Calculated properties

compound  symmetry  theory  compression modulus [GPa]
CaPtAl2Si  I4mm  r2SCAN meta-GGA  100
YTi2Co2  I4/mmm  r2SCAN meta-GGA  129
LiPdIn2  Fm-3m  r2SCAN meta-GGA  81
ScNi6As4  P-6m2  r2SCAN meta-GGA  160
Mg2MnSnO6  R3  r2SCAN+U  189
ordered Ta1.5Nb0.5Se  P4mm  r2SCAN+rVV10  86
cubic perovskite NdAlO3  Pm-3m  r2SCAN meta-GGA  219
Sc3Ir2Ga4  C2/m  r2SCAN meta-GGA  125
Sr3YAl8  R3m  r2SCAN meta-GGA  59
Gd2Ru2O7  Fd-3m  r2SCAN meta-GGA  206
SrLaAg2  P4/mmm  r2SCAN meta-GGA  39
Ta4InAlC2  P-6m2  r2SCAN meta-GGA  199